First-principles data

* AsIn3S3 in Cm, monoclinic, neutral S vacancy, S-rich conditions: r²SCAN formation energy 1.14 eV
* Zr3TeCl7 in P-3m1: r²SCAN+rVV10 (remark: the magnetic order is undecided) net magnetic moment μ 0.27 μB/atom
* NbSiTi2 in Cmcm, orthorhombic, (021) surface plane: r²SCAN work function Φ 3.96 eV
* InPdSc2 in P4/mmm, tetragonal: r²SCAN net magnetic moment μ 0.00 μB/atom